First-principles data

Compound  Space group  Case  Theory  Remark  Result
monoclinic HfO₂  -  C_O, O site, CN = 3 (Hf), d_avg = 2.08 Å, M = 0 μB (q = +2), 1 μB (q = +1), metastable at q = +2  HISS  one charge is never the lowest (negative U); the spin is unsure; a lower electronic state was found; such barriers missed their lab check, and real ones can be far lower  E_b,n (classical, CC diagram, q = +2 before capture) 0.87 eV; Marcus barrier height for electron trapping at the defect with charge +2 0.73 eV
beta-Si₃N₄  P6₃/m  Cr_Si, spin state with total moment 1 μB for defect charge +1 and 2 μB for defect charge 0  HISS  such barriers missed their lab check, and real ones can be far lower  classical hole trapping barrier from configuration-coordinate potential energy curves, defect charge 0 before capture 0.02 eV; Marcus barrier for hole capture in charge state 0 0.02 eV
monoclinic Ga₂O₃  -  N_O, O site, CN = 3 (Ga), d_avg = 1.87 Å, M = 1 μB (q = 0), 0 μB (q = -1), metastable at q = -1  r2SCAN  such barriers missed their lab check, and real ones can be far lower  E_b,n (classical, CC diagram, q = 0 before capture) 0.01 eV; Marcus barrier height for electron trapping at the defect with charge 0 0.01 eV
Ge  -  Hg_Ge, spin state with total moment 1 μB for defect charge -1 and 0 μB for defect charge -2  HSE06  the carrier changes its orbital on the way; from an extrapolated curve; such barriers missed their lab check, and real ones can be far lower  classical hole trapping barrier from configuration-coordinate potential energy curves, defect charge -2 before capture 0.51 eV